Crystal, System, Functional, Remark, E_elec(products) − E_elec(reactants) [eV], "Gibbs reaction energy at 200 °C, all gases at 1 bar each [eV]", "Gibbs reaction energy at 300 °C, all gases at 1 bar each [eV]", "Gibbs reaction energy at 400 °C, all gases at 1 bar each [eV]"
reaction 3 Ir(EtCp)(cod)(g) + 5/3 Si3H8(g) → Ir3Si5(s) + 3 cyclo[C(CHCH3)CHCHCHCH](g) + 3 CHCCCH(g) + 6 C2H2(g) + 103/6 H2(g), "cod: 1,5-cyclooctadiene", rev-vdW-DF2, "this method missed its lab check, putting depositions too far uphill", 26.17, 5.56, 2.00, -1.61
reaction TiCl4(g) + 7/3 Al(CH3)3(g) + 7/2 H2(g) → TiAl(s) + 4/3 AlCl3(g) + 7 CH4(g), -, RPBE//rev-vdW-DF2, "this method missed its lab check, putting depositions too far uphill", -4.90, -4.57, -4.62, -4.64